When NaPt3B (sodium platinum boride) (space group #191) is calculated with r2SCAN, the 11 component of the elastic stiffness tensor in Voigt notation is 270 GPa, the 12 component of the elastic stiffness tensor in Voigt notation is 130 GPa, the 13 component of the elastic stiffness tensor in Voigt notation is 92.3 GPa, the 33 component of the elastic stiffness tensor in Voigt notation is 405 GPa and the 44 component of the elastic stiffness tensor in Voigt notation is 11.0 GPa.

We ran r2SCAN on Pt3In intermetallic (space group #194) and found that its absorption cross section per particle volume (C_abs/V) for a small sphere immersed in water, 400 to 700 nm is 14 μm²/μm³ and its absorption cross section per particle volume (C_abs/V) for a small sphere immersed in water, 700 to 1350 nm is 3.8 μm²/μm³.

We ran r2SCAN on K5RhO4 (potassium rhodium oxide) (space group #59) and found that its average volume per atom is 17.9 Å3/atom.

We ran r2SCAN on Y2Co2SnC (space group Immm) and found that its imaginary part of the dielectric constant due to interband transitions at 3 eV is 6.3 and its imaginary part of the dielectric constant due to interband transitions at 5 eV is 8.5.

We ran r2SCAN on Ba6Zn2N (barium zinc nitride) (space group #14) and found that its calculated band-gap energy is 0.00 eV.

When NiSc2SnO6 (nickel scandium tin oxide) (space group #146) is calculated with r2SCAN+U, the G-modulus is 78.1 GPa, the modulus of elasticity in tension is 205 GPa, the Poisson coefficient is 0.31, the theoretical density is 5.27 g/cm3, the bulk modulus (K) is 182 GPa and the Ranganathan–Ostoja-Starzewski anisotropy index is 0.06.

When C6H6F4N2O3 (space group P21) is calculated with r2SCAN+rVV10 shifted to the HSE06 gap, the refractive index at 589 nm at 20° to the c axis is 1.44, the nb(589 nm) is 1.72 and the 589 nm refractive index along an indicatrix axis inclined at 32° to a is 1.73.

When Mg4Zn3 (space group P63/m) is calculated with r2SCAN, the imaginary part of the dielectric constant due to interband transitions at 3 eV is 6.2 and the imaginary part of the dielectric constant due to interband transitions at 5 eV is 1.0.